Within HSEsol+SOC, Hf2ZrRh (P4/mmm) (+0.8% uniaxial strain along [110]) is found to have a density of states within about 0.2 eV of the Fermi level of 0.680 states/eV per atom, a mean Fermi velocity of 4.097 10⁵ m/s, an energy relative to the unstrained cell of 0.635 meV/atom and a uniaxial stress, positive in tension of 1.285 GPa.
Within DFT (PBEsol), orthorhombic Se₇TaY₃ (No. 63) is found to have a formation energy of -1.38 eV/atom.
Within DFT-LDA, tetragonal AlBaGa₂Hg (No. 119) is found to have a density of states within about 0.2 eV of the Fermi level of 0.288 states/eV per atom.
rhombohedral ordered Ba₀.₅Sr₀.₅SO₄ (No. 148) (at a pressure of 5 GPa) was studied in DFT (r2SCAN), where its computed band gap equals 7.12 eV.
trigonal CN₅Ti₂V₄ (No. 156) was studied in TM, where its magnetic moment equals 0.15 μB/atom.
monoclinic Ca₆S₄SeTe (No. 5) was studied in PET-OMAD-S (machine-learned potential), where its shear modulus (Hill average) equals 34.92 GPa, its Young's modulus (Hill average) equals 86.04 GPa, its highest zone-centre vibration of the computed cell equals 267.4 cm⁻¹, its energy of mixing from Ca6SeTe5 and Ca6SeS5 in the C2/m structure equals 28.94 meV/atom, its Poisson's ratio (Hill average) equals 0.232 and its longitudinal speed of sound in a polycrystal equals 5.521 km/s.
ZnPbF6 (R-3) (+2% uniaxial strain along [1-100]) was studied in PBE0+SOC, where its lowest optical phonon at the zone centre (negative if imaginary) equals 81.38 cm⁻¹.
Within hybrid DFT (HSE06), ScRh3B2 (P6/mmm) (+1.5% shear strain between [0001] and [1-100]) is found to have a computed band gap of 0.00 eV.